1. (10$\bar{1}$1) kagome Sn$_2$Fe$_3$ surface (space group No. 166): r²SCAN E$_{vac}$ − E$_F$ 4.58 eV